Q: What does B2GP-PLYP-D3(BJ)//ωB97X-D3(BJ) give for the gas-phase ion-pair formation e⁻ + VH(vinyl)3 → V(vinyl)3⁺ (rearranged) + H⁻ + e⁻ (remark: not checked against measurements)?
A: The thermochemical threshold energy at 0 K is 7.75 eV.

Task: estimate the ωB97M-V//ωB97X-D3(BJ) result for the gas-phase dissociative ionization e⁻ + MnCp(CO)2(PH3) → MnCp(CO)(PH3) + CO⁺ + 2 e⁻ (remark: not checked against measurements; the double hybrid and the other functionals disagree; a ground state's spin is unsure).
Answer: thermochemical threshold energy at 0 K 15.91 eV

Task: estimate the CCSD(T)//ωB97X-D3(BJ) result for the gas-phase dissociative electron attachment e⁻ + LaPhCl2 → LaCl2 + Ph⁻ (remark: not checked against measurements).
Answer: thermochemical threshold energy at 0 K 2.33 eV

Q: What does ωB97M-V//ωB97X-D3(BJ) give for the gas-phase dissociative ionization e⁻ + ScCl2(OtBu) → ScCl2 + OtBu⁺ (rearranged) + 2 e⁻ (remark: not checked against measurements; unsure, as CCSD(T) disagrees)?
A: The thermochemical threshold energy at 0 K is 10.94 eV.

Task: estimate the PBE0-D3(BJ)//ωB97X-D3(BJ) result for the gas-phase dissociative ionization e⁻ + BH2(SMe) → BH2 + SMe⁺ (rearranged) + 2 e⁻ (remark: not checked against measurements).
Answer: thermochemical threshold energy at 0 K 12.72 eV

Task: estimate the CCSD(T)//ωB97X-D3(BJ) result for the electron-induced heterolytic cleavage WCl$_{5}$(OH) → WCl$_{4}$(OH)⁺ + Cl⁻ in the gas phase (remark: not checked against measurements; some of this molecule's thresholds have a large triples correction).
Answer: thermochemical threshold energy at 0 K 6.91 eV

Task: estimate the CCSD(T)//ωB97X-D3(BJ) result for the gas-phase dissociative electron attachment e⁻ + La(OH)(OEt)2 → La(OH)(OEt)⁻ + OEt (remark: not checked against measurements; a structure keeps a stray imaginary mode).
Answer: thermochemical threshold energy at 0 K 3.91 eV

Task: estimate the r²SCAN-D4//ωB97X-D3(BJ) result for the gas-phase dissociative ionization e⁻ + MnCp(CO)(PH3) → Mn(CO)(PH3)⁺ + Cp + 2 e⁻ (remark: not checked against measurements; a ground state's spin is unsure).
Answer: thermochemical threshold energy at 0 K 9.72 eV

Q: What does ωB97M-V//ωB97X-D3(BJ) give for the gas-phase dissociative ionization e⁻ + Cu(Me-amd)2 → Cu(Me-amd) + Me-amd⁺ (rearranged) + 2 e⁻ (Me-amd: N,N'-dimethylacetamidinato) (remark: not checked against measurements)?
A: The thermochemical threshold energy at 0 K is 10.97 eV.

Q: What does CCSD(T)//ωB97X-D3(BJ) give for the gas-phase dissociative electron attachment e⁻ + SiF(OMe)3 → SiF(OMe)2⁻ + OCH3 (remark: not checked against measurements)?
A: The thermochemical threshold energy at 0 K is 3.73 eV.

Task: estimate the ωB97M-V//ωB97X-D3(BJ) result for the gas-phase dissociative ionization e⁻ + Ni(CO)2(NCMe) → Ni(CO)2⁺ + MeCN + 2 e⁻ (NCMe: acetonitrile) (remark: not checked against measurements; unsure, as CCSD(T) disagrees).
Answer: thermochemical threshold energy at 0 K 8.17 eV

Q: What does r²SCAN-D4//ωB97X-D3(BJ) give for the gas-phase dissociative ionization e⁻ + Ni(CO)2(NCMe) → Ni(CO)(NCMe) + CO⁺ + 2 e⁻ (NCMe: acetonitrile) (remark: not checked against measurements)?
A: The thermochemical threshold energy at 0 K is 15.48 eV.

Task: estimate the CCSD(T)//ωB97X-D3(BJ) result for the gas-phase dissociative ionization e⁻ + BMe2(NHtBu) → BMe2 + NHtBu⁺ (rearranged) + 2 e⁻ (remark: not checked against measurements).
Answer: thermochemical threshold energy at 0 K 10.58 eV

Q: What does PBE0-D3(BJ)//ωB97X-D3(BJ) give for the gas-phase ion-pair formation e⁻ + Ir(iPr-amd)(C2H4) → Ir(C2H4)⁻ + iPr-amd⁺ (rearranged) + e⁻ (iPr-amd: N,N'-diisopropylacetamidinato) (remark: not checked against measurements; a ground state's spin is unsure)?
A: The thermochemical threshold energy at 0 K is 8.67 eV.

Task: estimate the r²SCAN-D4//ωB97X-D3(BJ) result for the gas-phase dissociative electron attachment e⁻ + InCl2(iPr-amd) → InCl(iPr-amd) + Cl⁻ (iPr-amd: N,N'-diisopropylacetamidinato) (remark: not checked against measurements).
Answer: thermochemical threshold energy at 0 K 0.44 eV

Task: estimate the ωB97M-V//ωB97X-D3(BJ) result for the gas-phase dissociative electron attachment e⁻ + Zr(OMe)3(OSiMe3) → Zr(OMe)3 + OSiMe3⁻ (remark: not checked against measurements).
Answer: thermochemical threshold energy at 0 K 2.79 eV